compound; system; functional; remark; result
otherwise clean Ge(001)-2×1, with one Ga atom as the first atom's partner in its dimer; reaction Cl* + H* → HCl(g) (recombinative desorption) at neighbouring atoms of two dimers in one row (Ge-Cl and Ge-H), 2.56 nm² cell; rev-vdW-DF2//r2SCAN+rVV10; "r2SCAN+rVV10 missed its lab check on barriers; the saddle may be that of another motion"; "activation barrier 1.55 eV; reverse barrier (from the adsorbed products) 0.08 eV"
(101) face of α-cristobalite (SiO2) bearing 4.9 single silanols (≡Si–OH) per square nanometre; reaction O-H* + Mg(EtCp)2 → O-Mg(EtCp)* + EtCpH (first ligand exchange), 1.63 nm² surface cell; HSE06-D3(BJ)//r2SCAN+rVV10; r2SCAN+rVV10 missed its lab check on barriers; "activation barrier (from the adsorbed state) 0.31 eV; transition-state energy (relative to the separated reactants) -0.79 eV; reverse barrier (from the adsorbed products) 0.66 eV"
clean (111) surface of Pt; "reaction SiH2Cl* → SiH2* + Cl* (further dissociation; following SiH2Cl2 → SiH2Cl* + Cl*; the grafted Si is bonded to one Pt of the surface), surface cell area 1.07 nm²"; rev-vdW-DF2//r2SCAN+rVV10; "not checked against measurements; its electronic state is in doubt"; "activation barrier 0.42 eV; reverse barrier 0.29 eV"
a-InGaZnO4 with 6.9 OH/nm²; "reaction O-MoF5* + H2O → O-MoF4(OH)* + HF (co-reactant's ligand exchange; following O-H* + MoF6 → O-MoF5* + HF; the grafted Mo is bonded to one O and one OH of the surface), surface cell area 1.16 nm²"; RPBE//r2SCAN+rVV10; "r2SCAN+rVV10 missed its lab check on barriers; a higher saddle may lie on the way; one patch of a glass that a learned potential made; the saddle may be that of another motion"; "activation barrier (largest rise from a minimum to a saddle) -0.12 eV; transition-state energy (relative to the separated reactants) -0.28 eV; reverse barrier (largest rise from a minimum to a saddle) 0.42 eV; overall barrier (largest rise from any state to a later one, desorption included) 0.68 eV"